First-principles data

## Fe-Co-Al compound Fe₆CoAl in P4/mmm
r²SCAN results
ΔHf: -0.14 eV/atom

## Ag₃TeS in P2₁/c
r2SCAN+rVV10 results
ΔHf: 0.00 eV/atom

## CLYC (CLYC)
r²SCAN results
ΔHf: -2.46 eV/atom

## Ce₃PI₃ in I4₁32
r²SCAN results
ΔHf: -1.62 eV/atom

## KZr12Te16 in P-1
r²SCAN results
ΔHf: -1.10 eV/atom

## calcium gallium oxide (Ca₂Ga₂O₅) in Ima2
HSE results
ΔHf: -2.46 eV/atom

## MgBeTe2 in I-42d
r²SCAN results
ΔHf: -0.72 eV/atom

## Cu2CdSnTe4 in I-42m
HSE results
ΔHf: -0.35 eV/atom

## Co-Pd compound Co₃Pd₅ in P4/mmm
r2SCAN+rVV10 results
ΔHf: 0.00 eV/atom

## schafarzikite-type NiSb₂O₄
r2SCAN+U results
ΔHf: -1.45 eV/atom

## Mg₈Cd₈OTe₈Se₇ in P1
HSEsol results
ΔHf: -0.94 eV/atom

## magnesium titanium vanadium oxide (Mg₇TiV₈O₁₆) in P1̄
HSE results
ΔHf: -2.62 eV/atom

## Rb2CdGeSe4 in I-42m
r²SCAN results
ΔHf: -0.96 eV/atom

## tantalum silicide (TaSi) in Fm3̄m
r²SCAN results
ΔHf: -0.05 eV/atom

## BaSm₅Al₃Si₉ON₂₀ in P1
r²SCAN results
ΔHf: -1.60 eV/atom

## Ag₁₆Zn₈GeSi₇Se₃₂ in I4̄
r2SCANh results
ΔHf: -0.51 eV/atom

## Mn-Fe-Al compound Mn₂Fe₅Al in R3̄m
r²SCAN results
ΔHf: 0.04 eV/atom

## SrPb₁₅Tm₈Sb₈O₄₈ in P1, NM calculation
r2SCANh results
ΔHf: -2.15 eV/atom

## TiNbSbO₆ in P1̄
r2SCANh results
ΔHf: -2.65 eV/atom

## calcium rhodium antimonide (Ca₂Rh₃Sb) in R3̄m
GGA-PBEsol results
ΔHf: -0.62 eV/atom

## lithium aluminum titanium oxide (LiAlTiO₄) in P4₃22
r²SCAN results
ΔHf: -3.10 eV/atom

## Ga24Al7SbN32 in P1
r2SCANh results
ΔHf: -0.81 eV/atom

## GdTiO₃Cl in C2/m
r2SCAN+U results
ΔHf: -3.38 eV/atom

## barium ruthenium oxide (Ba₃Ru₂O₉) in R3̄c
r²SCAN results
ΔHf: -2.04 eV/atom

## K2Sn2O3 in R-3m
HSE06+D3 results
ΔHf: -1.52 eV/atom

## HgInAsTe in R3m
r2SCAN+rVV10 results
ΔHf: -0.23 eV/atom

## barium magnesium zinc nitride (BaMg₄₀Zn₇N₃₂) in Imm2
r2SCANh results
ΔHf: -0.66 eV/atom

## huntite-type PrFe₃(BO₃)₄
r2SCAN+U results
ΔHf: -2.48 eV/atom

## Sr₁₆Co₇CrNb₈O₄₈ in C2/m
r2SCAN+U results
ΔHf: -2.84 eV/atom

## barium lutetium oxide (Ba₂Lu₂O₅) in Ima2
r2SCAN+rVV10 results
ΔHf: -3.41 eV/atom

## Cu₁₂VAs₃S₁₆ in R3c
r²SCAN results
ΔHf: -0.39 eV/atom

## Gd₂NCl₃ in P1̄
r²SCAN results
ΔHf: -2.42 eV/atom